Q: What does r2SCAN+D3(BJ) give for Cd on the Al site (CdAl) in tetragonal AlCu2Ta (space group P4mm) (1 in every 8 substituted)?
A: The DOS within ~0.4 eV of EF is 0.385 states/eV per atom.

Q: What does HSEsol give for Gd substituting for La in SrLaIr (space group P3m1) (1 in 9)?
A: The DOS within ~0.4 eV of EF is 0.392 states/eV per atom, the spin polarisation near the Fermi level is 2.15 %, the total magnetic moment per cell is 7.269 μB and the largest atomic spin magnetic moment is 7.051 μB.

Q: What does r2SCAN+SOC give for a neutral Ti vacancy (15-fold site) in Ti10VSb5 (space group C2) (32-atom cell)?
A: The DOS within ~0.4 eV of EF is 0.959 states/eV per atom.

Task: estimate the r2SCAN+SOC result for a neutral Hf-on-Te antisite (HfTe) (site 4 of 4) in trigonal TiHf3Se4Te4 (space group P3m1) (36-site supercell).
Answer: DOS within ~0.4 eV of EF 0.447 states/eV per atom